Simulation summary

Task: estimate the scalar-relativistic r2SCAN result for the Re + Pt system (two neutral atoms in free space) (lowest state found, head-on (180° c.m. scattering), c.m. energies) (remark: not checked against measurements; lacks spin-orbit coupling, which matters here).
Answer: minimum approach distance at an energy of 1 eV 1.823 Å, minimum approach distance at an energy of 3 eV 1.766 Å, minimum approach distance at an energy of 10 eV 1.638 Å, minimum approach distance at an energy of 30 eV 1.458 Å, minimum approach distance at an energy of 100 eV 1.225 Å and minimum approach distance at an energy of 300 eV 1.002 Å

Task: estimate the scalar-relativistic PBE0 result for an isolated pair of neutral Cl and Mn atoms (lowest electronic state found, head-on collision, by centre-of-mass energy) (remark: not checked against measurements).
Answer: minimum approach distance at an energy of 1000 eV 0.4726 Å and minimum approach distance at an energy of 3000 eV 0.3148 Å

Q: What does scalar-relativistic ωB97M-V give for the Mn + Pb system (two neutral atoms in free space) (lowest state found, head-on (180° c.m. scattering), c.m. energies) (remark: not checked against measurements; lacks spin-orbit coupling, which matters here)?
A: The minimum approach distance at an energy of 1 eV is 2.107 Å, the minimum approach distance at an energy of 3 eV is 1.957 Å, the minimum approach distance at an energy of 10 eV is 1.717 Å, the minimum approach distance at an energy of 30 eV is 1.459 Å and the minimum approach distance at an energy of 100 eV is 1.161 Å.

Q: What does scalar-relativistic Hartree-Fock give for an isolated neutral Pt–Pt atom pair (lowest state found, head-on (180° c.m. scattering), c.m. energies) (remark: not checked against measurements)?
A: The minimum approach distance at an energy of 300 eV is 1.020 Å, the minimum approach distance at an energy of 1000 eV is 0.783 Å and the minimum approach distance at an energy of 3000 eV is 0.591 Å.

Task: estimate the scalar-relativistic r2SCAN result for the Mg + Tl system (two neutral atoms in free space) (lowest state found, head-on (180° c.m. scattering), c.m. energies) (remark: not checked against measurements).
Answer: minimum approach distance at an energy of 1000 eV 0.563 Å and minimum approach distance at an energy of 3000 eV 0.3898 Å

Task: estimate the scalar-relativistic LDA result for the Y + Zr system (two neutral atoms in free space) (lowest state found, head-on (180° c.m. scattering), c.m. energies) (remark: not checked against measurements).
Answer: minimum approach distance at an energy of 1 eV 1.834 Å, minimum approach distance at an energy of 3 eV 1.762 Å, minimum approach distance at an energy of 10 eV 1.619 Å, minimum approach distance at an energy of 30 eV 1.418 Å, minimum approach distance at an energy of 100 eV 1.154 Å and minimum approach distance at an energy of 300 eV 0.905 Å

Task: estimate the scalar-relativistic CCSD(T) result for the Ga + Y system (two neutral atoms in free space) (lowest state found, head-on (180° c.m. scattering), c.m. energies) (remark: not checked against measurements).
Answer: minimum approach distance at an energy of 1 eV 2.142 Å, minimum approach distance at an energy of 3 eV 1.948 Å, minimum approach distance at an energy of 10 eV 1.664 Å, minimum approach distance at an energy of 30 eV 1.380 Å, minimum approach distance at an energy of 100 eV 1.081 Å and minimum approach distance at an energy of 300 eV 0.829 Å

Q: What does scalar-relativistic r2SCAN give for the Ge + I system (two neutral atoms in free space) (lowest state found, head-on (180° c.m. scattering), c.m. energies) (remark: not checked against measurements)?
A: The minimum approach distance at an energy of 1 eV is 1.927 Å, the minimum approach distance at an energy of 3 eV is 1.847 Å, the minimum approach distance at an energy of 10 eV is 1.675 Å, the minimum approach distance at an energy of 30 eV is 1.444 Å, the minimum approach distance at an energy of 100 eV is 1.151 Å and the minimum approach distance at an energy of 300 eV is 0.904 Å.

Task: estimate the scalar-relativistic Hartree-Fock result for the O + Zr system (two neutral atoms in free space) (lowest state found, head-on (180° c.m. scattering), c.m. energies) (remark: not checked against measurements).
Answer: minimum approach distance at an energy of 1 eV 1.353 Å, minimum approach distance at an energy of 3 eV 1.307 Å, minimum approach distance at an energy of 10 eV 1.198 Å, minimum approach distance at an energy of 30 eV 1.041 Å, minimum approach distance at an energy of 100 eV 0.839 Å and minimum approach distance at an energy of 300 eV 0.646 Å

Q: What does scalar-relativistic PBE0 give for an isolated pair of neutral Ti and Co atoms (lowest electronic state found, head-on collision, by centre-of-mass energy) (remark: not checked against measurements)?
A: The minimum approach distance at an energy of 1 eV is 1.470 Å, the minimum approach distance at an energy of 3 eV is 1.393 Å, the minimum approach distance at an energy of 10 eV is 1.260 Å, the minimum approach distance at an energy of 30 eV is 1.096 Å, the minimum approach distance at an energy of 100 eV is 0.884 Å and the minimum approach distance at an energy of 300 eV is 0.691 Å.

Q: What does scalar-relativistic Hartree-Fock give for an isolated pair of neutral H and Fe atoms (lowest electronic state found, head-on collision, by centre-of-mass energy) (remark: not checked against measurements)?
A: The minimum approach distance at an energy of 1 eV is 1.217 Å, the minimum approach distance at an energy of 3 eV is 1.095 Å, the minimum approach distance at an energy of 10 eV is 0.860 Å, the minimum approach distance at an energy of 30 eV is 0.632 Å, the minimum approach distance at an energy of 100 eV is 0.4294 Å and the minimum approach distance at an energy of 300 eV is 0.2831 Å.

Q: What does scalar-relativistic MP2 give for an isolated pair of neutral V and Nb atoms (lowest electronic state found, head-on collision, by centre-of-mass energy) (remark: not checked against measurements; less sure, as one determinant describes the pair poorly)?
A: The minimum approach distance at an energy of 300 eV is 0.796 Å.

Q: What does scalar-relativistic r2SCAN give for the He + Sr system (two neutral atoms in free space) (lowest state found, head-on (180° c.m. scattering), c.m. energies) (remark: not checked against measurements)?
A: The minimum approach distance at an energy of 1 eV is 1.976 Å, the minimum approach distance at an energy of 3 eV is 1.612 Å, the minimum approach distance at an energy of 10 eV is 1.266 Å, the minimum approach distance at an energy of 30 eV is 0.949 Å, the minimum approach distance at an energy of 100 eV is 0.647 Å and the minimum approach distance at an energy of 300 eV is 0.4359 Å.

Q: What does scalar-relativistic Hartree-Fock give for the B + Au system (two neutral atoms in free space) (lowest state found, head-on (180° c.m. scattering), c.m. energies) (remark: not checked against measurements)?
A: The minimum approach distance at an energy of 1 eV is 1.564 Å, the minimum approach distance at an energy of 3 eV is 1.464 Å, the minimum approach distance at an energy of 10 eV is 1.280 Å, the minimum approach distance at an energy of 30 eV is 1.075 Å, the minimum approach distance at an energy of 100 eV is 0.842 Å and the minimum approach distance at an energy of 300 eV is 0.636 Å.

Q: What does scalar-relativistic MP2 give for the La + Hf system (two neutral atoms in free space) (lowest state found, head-on (180° c.m. scattering), c.m. energies) (remark: not checked against measurements)?
A: The minimum approach distance at an energy of 300 eV is 1.000 Å and the minimum approach distance at an energy of 1000 eV is 0.750 Å.

Q: What does scalar-relativistic Hartree-Fock give for the N + Ca system (two neutral atoms in free space) (lowest state found, head-on (180° c.m. scattering), c.m. energies) (remark: not checked against measurements)?
A: The minimum approach distance at an energy of 3 eV is 1.630 Å, the minimum approach distance at an energy of 10 eV is 1.259 Å, the minimum approach distance at an energy of 30 eV is 0.978 Å, the minimum approach distance at an energy of 100 eV is 0.742 Å, the minimum approach distance at an energy of 1000 eV is 0.3391 Å and the minimum approach distance at an energy of 3000 eV is 0.2062 Å.

Task: estimate the scalar-relativistic LDA result for the Rh + Bi system (two neutral atoms in free space) (lowest state found, head-on (180° c.m. scattering), c.m. energies) (remark: not checked against measurements).
Answer: minimum approach distance at an energy of 300 eV 1.009 Å, minimum approach distance at an energy of 1000 eV 0.757 Å and minimum approach distance at an energy of 3000 eV 0.556 Å

Q: What does scalar-relativistic MP2 give for the Pt + Bi system (two neutral atoms in free space) (lowest state found, head-on (180° c.m. scattering), c.m. energies) (remark: not checked against measurements; lacks spin-orbit coupling, which matters here)?
A: The minimum approach distance at an energy of 1 eV is 1.946 Å, the minimum approach distance at an energy of 3 eV is 1.886 Å, the minimum approach distance at an energy of 10 eV is 1.754 Å, the minimum approach distance at an energy of 30 eV is 1.569 Å and the minimum approach distance at an energy of 100 eV is 1.315 Å.

Q: What does scalar-relativistic CCSD(T) give for the H + Kr system (two neutral atoms in free space) (lowest state found, head-on (180° c.m. scattering), c.m. energies) (remark: not checked against measurements)?
A: The minimum approach distance at an energy of 1 eV is 1.759 Å, the minimum approach distance at an energy of 3 eV is 1.369 Å, the minimum approach distance at an energy of 10 eV is 0.987 Å, the minimum approach distance at an energy of 30 eV is 0.734 Å, the minimum approach distance at an energy of 100 eV is 0.4926 Å and the minimum approach distance at an energy of 300 eV is 0.3063 Å.

Task: estimate the scalar-relativistic CCSD(T) result for the Li + Tl system (two neutral atoms in free space) (lowest state found, head-on (180° c.m. scattering), c.m. energies) (remark: not checked against measurements).
Answer: minimum approach distance at an energy of 300 eV 0.561 Å and minimum approach distance at an energy of 1000 eV 0.3645 Å

Task: estimate the scalar-relativistic CCSD(T) result for the Se + Au system (two neutral atoms in free space) (lowest state found, head-on (180° c.m. scattering), c.m. energies) (remark: not checked against measurements).
Answer: minimum approach distance at an energy of 1000 eV 0.692 Å and minimum approach distance at an energy of 3000 eV 0.509 Å

Q: What does scalar-relativistic Hartree-Fock give for an isolated pair of neutral P and La atoms (lowest electronic state found, head-on collision, by centre-of-mass energy) (remark: not checked against measurements)?
A: The minimum approach distance at an energy of 1 eV is 2.021 Å, the minimum approach distance at an energy of 3 eV is 1.899 Å, the minimum approach distance at an energy of 10 eV is 1.683 Å, the minimum approach distance at an energy of 30 eV is 1.436 Å, the minimum approach distance at an energy of 100 eV is 1.133 Å and the minimum approach distance at an energy of 300 eV is 0.833 Å.

Task: estimate the scalar-relativistic MP2 result for an isolated pair of neutral Ba and Pb atoms (lowest electronic state found, head-on collision, by centre-of-mass energy) (remark: not checked against measurements; lacks spin-orbit coupling, which matters here).
Answer: minimum approach distance at an energy of 1 eV 2.458 Å, minimum approach distance at an energy of 3 eV 2.252 Å, minimum approach distance at an energy of 10 eV 1.973 Å, minimum approach distance at an energy of 30 eV 1.678 Å and minimum approach distance at an energy of 100 eV 1.343 Å

Q: What does scalar-relativistic LDA give for an isolated pair of neutral As and Br atoms (lowest electronic state found, head-on collision, by centre-of-mass energy) (remark: not checked against measurements)?
A: The minimum approach distance at an energy of 1000 eV is 0.607 Å and the minimum approach distance at an energy of 3000 eV is 0.4225 Å.